First-principles data

* Zn5In (R32), Al substituting for Zn (9-fold site), 1 in 20: DFT-PBE a-axis length 4.616 Å, lattice parameter c 17.66 Å, average distance from the dopant site to its 9 nearest neighbors 2.847 Å, relative change in volume per atom 0.469 %
* trigonal WMoS2Se2 (P3m1): r2SCAN+D3(BJ) a-axis length 3.233 Å, lattice parameter c 12.67 Å